rev-vdW-DF2 run on MoOCl4 on the bare copper (111) surface, coverage 1.14 per nm², intact (remark: at best metastable, as a reacted form is lower in r2SCAN+rVV10) finished: shortest Cl(adsorbate)-Cu(surface) bond length = 2.38 Å